First-principles data

crystal; system; method; remark; result
a Si vacancy near the interface of Si2N2O on Si(001); 9.0 Å into the Si from interface 2, at a site bonded to 4 Si; HISS; "one site in one model; a nearby site is lower; a lower state of another sort isn't counted; the same calculation in HSE06 missed its lab check"; (+2/+1) charge transition level above the Si VBM 0.07 eV
P_Si–H complex near the Si(001)/HfSiO4 interface; top interface HfSiO4/Si(001), no. 1, 3.2 Å on the Si side; TASK; "one site in one model; a metastable level in HSE06; its depth differs with its charge; the same calculation in HSE06 missed its lab check"; (+2/+1) charge transition level above the Si VBM 1.00 eV
S_Si–H complex near the Si(001)/Si3N4 interface; 3.3 Å from interface 1 on the Si side; TASK; "one site in one model; includes a wider rearrangement of the stack; the same calculation in HSE06 missed its lab check"; "(+1/0) charge transition level above the Si VBM 0.33 eV; (0/-1) charge transition level above the Si VBM 0.80 eV"
P on Si's site with added H near the interface of SiO2 on Si(001) (model 3); 3.4 Å into the Si from interface 1; TASK; "one site in one model; a metastable level in HSE06; the same calculation in HSE06 missed its lab check"; (+2/+1) charge transition level above the Si VBM 0.10 eV
an O vacancy near the interface of Hf0.5Zr0.5O2/SiO2 on Si(001); 0.1 Å into the amorphous SiO2 from interface 2, the first interface of SiO2 with Hf0.5Zr0.5O2, at a site bonded to 1 Hf + 1 Si + 1 Zr; TASK; "one site in one model; one charge is only metastable; the same calculation in HSE06 missed its lab check"; (+1/0) charge transition level above the Si VBM 1.06 eV
Si vacancy near the HfO2/Si(001) interface; 0.3 Å into the Si from interface 2, the lower (001) face of Si against HfO2, at a site bonded to 2 O + 2 Si; TASK; "one site in one model; one charge is only metastable; the defect moves or rebonds away from this site; includes a wider rearrangement of the stack; the same calculation in HSE06 missed its lab check"; "(+2/+1) charge transition level above the Si VBM 1.40 eV; (+1/0) charge transition level above the Si VBM -1.21 eV"
normal Si–Si bond carrying an added N atom close to the Si(001)/Si4O5N2 interface; 0.1 Å deep in a-Si4O5N2, measured from interface 2; HSE; "one site in one model; the defect moves or rebonds away from this site; this method missed its lab check"; "(+1/0) charge transition level above the Si VBM 0.24 eV; (0/-1) charge transition level above the Si VBM 0.64 eV"